* monoclinic Ni8GeSi7 [#8], biaxial ε∥ = -1%, (001) plane: MACE-MPA-0 (machine-learned potential) atomic volume 12.2 Å³/atom
* trigonal Ga3BP3Sb [#156]: GGA-PBEsol lattice parameter a 3.772 Å, c 12.75 Å, D_calc 4.595 g/cm3, average distance from each atom to its closest neighbor 2.298 Å
* HfNb2VO8 [Cmmm], -0.8% uniaxial strain along [001]: optB86b-vdW net magnetic moment μ 0.22 Bohr magnetons per atom
* cubic intermetallic Pt2MnGa [#225], at the lattice parameters of Ni2MnGa: GGA-PBE theoretical bandgap 0.00 eV
* trigonal ScAl3N4 (scandium aluminum nitride) [#156]: r²SCAN hole eff. mass (directional harmonic avg.) 1.377 m_e
* tetragonal intermetallic Ga2Ru [#123]: LDA atomic volume 16.3 Å³/atom
* tetragonal Pb2NbTiO6 (lead niobium titanium oxide) [#123]: GGA-PBEsol (remark: doubtful: the k-mesh, or the interpolation on it, may be too coarse) electronic DOS in a window of about ±0.2 eV centered on the Fermi energy 0.230 states/eV per atom
* orthorhombic Ga2BAsSb2 [#44]: GGA-PBEsol atomic volume 22.8 Å³/atom
* tetragonal intermetallic Fe3Co2Ni7 [#115], biaxial ε∥ = +2.4%, (001) plane: GGA-PBEsol atomic volume 10.8 Å³/atom
* orthorhombic NbVN2 (niobium vanadium nitride) [#44]: rev-vdW-DF2 electronic DOS in a window of about ±0.4 eV centered on the Fermi energy 0.179 states/eV per atom
* trigonal ScGe2SbTe5 [#156]: HSE theoretical bandgap 0.62 eV
* monoclinic FeCoB2 (iron cobalt boride) [#11], biaxial ε∥ = -1%, (100) plane: PET-OMat-S (machine-learned potential) atomic volume 7.8 Å³/atom